When the reaction N-Zr(NH2)(NMe2)2* + NH3 → N-Zr(NH2)2(NMe2)* + HNMe2 (co-reactant's ligand exchange; following N-H* + Zr(NMe2)4 → N-Zr(NMe2)3* + HNMe2 and then N-Zr(NMe2)3* + NH3 → N-Zr(NH2)(NMe2)2* + HNMe2; the grafted Zr is bonded to one NH and one NH2 of the surface) on β-Si3N4(0001) surface with 6.0 NH2/nm² and 6.0 NH/nm² (1.50 nm² supercell) is calculated with r²SCAN+rVV10 (remark: charges from the smooth valence density), the Bader charge of the reacting Zr atom at the transition state is 2.44 e and the Bader charge of the reacting H atom at the transition state is 0.49 e.
When the reaction O-Zr(NMe2)3* + H2O → O-Zr(NMe2)2(OH)* + HNMe2 (co-reactant's ligand exchange; following O-H* + Zr(NMe2)4 → O-Zr(NMe2)3* + HNMe2; the grafted Zr is bonded to two O of the surface) on hydroxylated monoclinic HfO2(-111), with 2.3 terminal OH and 2.3 bridging OH per nm² (1.31 nm² cell) is calculated with r²SCAN+rVV10, the Bader charge of the reacting Zr atom at the transition state is 2.49 e, the Bader charge of the reacting N atom at the transition state is -1.24 e, the Bader charge of the reacting O atom at the transition state is -1.23 e and the Bader charge of the reacting H atom at the transition state is 0.59 e.